Computed values

We ran r²SCAN on Ca$_2$CrTiO$_6$ in No. 14 and found that its energy of formation is -3.06 eV per atom.

We ran r²SCAN on TlFe4Te5 in C2/m and found that its energy of formation is -0.14 eV per atom.